Calculations on Mo self-diffusion along the Σ13 (510)[001] symmetric tilt grain boundary in bcc Mo with RPBE (remark: the same calculation in r2SCAN missed its lab check) yield a V_Mo formation energy of 1.16 eV and a molybdenum self-interstitial formation energy of 1.34 eV.